Computed values

* clean anatase-TiO₂(101) slab, surface Ti atom (bonded to 5 O, and to O of the adsorbate; 0.7 Å below the adsorbate-free surface's top heavy atom; one of 3 alike) beside the adsorbed product of the step Ti(OiPr)4 → Ti(OiPr)3* + OiPr*, θ = 0.86 nm⁻²: HSE06 ΔSCF on r²SCAN+rVV10 geometries (remark: its lab check passed, but had no case like this; the product may have lower forms; less sure for a transition metal in a compound) Ti 2p3/2 BE shift from the substrate signal -0.07 eV
* bare, unpassivated (100) TiN, surface Ti atom (bonded to 5 N, and to Si of the adsorbate; 0.1 Å below the adsorbate-free surface's top heavy atom) beside reacted SiI4 (split into I3Si (on Ti) and I (on Ti)), θ = 0.86 nm⁻²: RPBE ΔSCF on r²SCAN+rVV10 geometries (remark: its lab check passed, but had no case like this; other products may be lower) Ti 2p3/2 BE shift from the substrate signal -0.03 eV